{"compound": "Mo1 Ta3(100)", "space_group": "Pmma", "system": "4.6 Å thick layer", "method": "r²SCAN+SOC", "work function [eV]": 4.63}
{"compound": "L12 Pt3Ag", "system": "rhenium on the platinum site, on 1 of 24 sublattice sites", "method": "HSEsol", "density of states N(E) averaged over approximately EF ± 0.4 eV [states/eV per atom]": 0.611}